Relaxed structures from a DFT study of the aqueous oxidation of the Si-Ge bond of Si(GeH3)(OH)2-GeH3 (a cluster model of SiGe) by HO2⁻; 4 further explicit waters, multistep oxidation

They can include metastable forms and fragments. Learned potentials proposed many of the starting structures.

The reactants' complex (2 Ge, 17 H, 8 O and 1 Si atoms, charge -1, singlet), relaxed in B3LYP-D4 in a continuum of water:
28
pbc="F F F"
O -0.219 1.606 -0.151
Si -0.899 0.118 0.228
O 0.135 -1.103 0.066
Ge -2.786 -0.212 -1.23
Ge -1.596 0.429 2.505
O 3.122 -0.193 0.939
O 2.233 -1.115 1.609
O 2.116 -0.728 -1.704
O -0.792 -3.452 -0.82
O 1.901 2.141 1.512
O 1.025 1.621 -2.55
H 0.176 1.684 -1.061
H 1.41 -1.128 1.009
H -3.878 0.873 -1.066
H -3.478 -1.576 -0.987
H -2.366 -0.195 -2.722
H -0.42 0.869 3.413
H -2.167 -0.873 3.114
H -2.698 1.507 2.654
H 2.738 0.696 1.181
H 1.309 -0.944 -1.159
H 2.746 -0.478 -1
H -1.734 -3.297 -0.985
H -0.455 -2.575 -0.481
H 1.543 2.104 2.413
H 1.111 2.029 0.927
H 1.488 0.762 -2.36
H 0.433 1.429 -3.294

The products' complex (2 Ge, 17 H, 8 O and 1 Si atoms, charge -1, singlet), relaxed in B3LYP-D4 in a continuum of water:
28
pbc="F F F"
O 0.097 -0.784 -0.085
Si -0.317 0.555 -0.861
O -1.42 1.458 -0.005
Ge 1.598 1.914 -1.336
Ge -2.442 -0.693 -2.868
O -1.039 1.223 2.707
O -1.009 0.286 -2.33
O -1.239 -1.474 2.084
O 1.729 1.551 2.697
O 2.291 -0.755 1.353
O 0.096 -3.103 -1.38
H -0.733 -1.255 1.241
H -1.307 1.449 0.98
H 2.13 2.667 -0.09
H 1.321 3.01 -2.397
H 2.795 1.092 -1.875
H -3.548 0.315 -3.22
H -2.854 -1.62 -1.712
H -1.961 -1.476 -4.098
H 1.475 -0.782 0.76
H -0.065 1.37 2.762
H -0.657 -2.065 2.583
H 1.991 0.726 2.211
H 1.894 2.264 2.06
H 3.041 -0.659 0.748
H 0.085 -2.22 -0.908
H -1.132 0.243 2.647
H -0.819 -3.236 -1.667

An intermediate (2 Ge, 17 H, 8 O and 1 Si atoms, charge -1, singlet), relaxed in B3LYP-D4 in a continuum of water:
28
pbc="F F F"
O 0.634 -0.402 -0.712
Si 0.774 -0.409 0.975
O -0.59 0.188 1.81
Ge -0.229 -2.704 1.076
Ge 2.835 -1.2 2.027
O 0.827 2.363 0.773
O 1.64 1.164 1.096
O -3.109 -0.008 0.706
O -1.425 1.997 -2.997
O -1.907 -0.388 -1.784
O 1.061 2.074 -1.923
H 0.976 0.398 -1.168
H -0.532 1.15 1.948
H 0.496 -3.767 0.188
H -0.203 -3.374 2.49
H -1.726 -2.855 0.651
H 3.211 -2.607 1.486
H 2.591 -1.417 3.547
H 4.135 -0.355 1.935
H -2.447 -0.241 -0.974
H -3.492 0.875 0.821
H -2.225 0.042 1.147
H -1.678 1.121 -2.6
H 1.743 2.444 -2.504
H -0.992 -0.49 -1.426
H -1.484 1.869 -3.956
H 0.915 2.409 -0.212
H 0.201 2.122 -2.418
